Computed values

polar orthorhombic (Pca21) ZrO₂ with La on 6.25% of the cation sites and Nb on 6.25% of the cation sites, ε_biax = 0%, (001) film, one Zr₂₈La₂Nb₂O₆₄ SQS, monodomain, axes: 1 long, 3 along P (P = 0 in fluorite) / r²SCAN+rVV10 (remark: not checked against measurements) / e33 -1.98 C/m2 / e31 -2.13 C/m2 / e32 -1.97 C/m2 / e15 -0.30 C/m2 / e24 0.81 C/m2
polar orthorhombic HfO₂ (Pca2₁) with N on 9.38% of anion sites, charge-compensated by vacancies on 4.69% of O sites, stress-free Hf₃₂O₅₅N₆ cell, monodomain, 1 = long axis, 3 = polarization direction with fluorite as the nonpolar reference / DFT-LDA (remark: not checked against measurements) / e33 -0.16 C/m2 / e31 -0.08 C/m2 / e32 -0.75 C/m2 / e15 0.13 C/m2 / e24 0.84 C/m2